Calculations on the Y2MgPdO6 (11-2) surface (P2_1/c) with DFT (r2SCAN) yield a specific surface energy of 1.63 J/m^2. With DFT (r2SCAN), we obtain for the (100) surface of Sr2La2Mg2TaSbO12 (P1) a specific surface energy of 1.48 J/m^2. With DFT (r2SCAN), we obtain for the ordered Sc0.1Al0.9N (11-20) surface (P3m1) a specific surface energy of 2.34 J/m^2. Calculations on the CrSi11O25 (-121) surface (P1) (no spin) with DFT (r2SCAN) (remark: may be polar) yield a specific surface energy of 1.46 J/m^2. Calculations on the Ba4Sb2Te (321) surface (I-42d) with r2SCAN+rVV10 yield a specific surface energy of 0.63 J/m^2. Calculations on the Ti8C2N5 (001) surface (Immm) with DFT-PBEsol yield a specific surface energy of 1.82 J/m^2. With DFT (r2SCAN), we obtain for the Cu2CdGe3S8 (1-10) surface (P1) (another cut) (remark: may be polar) a specific surface energy of 0.42 J/m^2. With DFT (r2SCAN), we obtain for the (102) surface of Os4GeSi5 (P21212) a specific surface energy of 1.98 J/m^2. Calculations on the ordered OsTe1.5Se0.5 (100) surface (P2_1) with DFT (r2SCAN) yield a specific surface energy of 1.07 J/m^2. Calculations on the SrO2·8H2O (100) surface (P2/c) with DFT (r2SCAN) (remark: may be polar) yield a specific surface energy of 0.34 J/m^2. Calculations on the YHf2WRe5 (010) surface (C222_1) with DFT (r2SCAN) yield a specific surface energy of 2.74 J/m^2. Calculations on the (111) surface of Li2BaMgTe3 (C2/m) with DFT (r2SCAN) yield a specific surface energy of 0.36 J/m^2. With r2SCAN+rVV10, we obtain for the TiZnGa2 (101) surface (P4/mmm) a specific surface energy of 1.75 J/m^2. With DFT (r2SCAN), we obtain for the NaTaSe2 (0001) surface (P6_3/mmc) a specific surface energy of 0.63 J/m^2. Calculations on the Bi11MnO11(SO3)6F (010) surface (P1) with DFT (r2SCAN) (remark: may be polar) yield a specific surface energy of 0.45 J/m^2. Calculations on the Mg2ZnSeS2 (110) surface (Cmc2_1) with DFT (r2SCAN) yield a specific surface energy of 0.50 J/m^2.